{"formula": "YScAl3N5", "sg": "Cm", "xc": "SevenNet-0 (machine-learned potential)", "remark": "doubtful: the cell and its end members may not have kept one structure", "energy of mixing from YSc4N5 and YAl4N5 in the I4/m structure [meV/atom]": 10.00}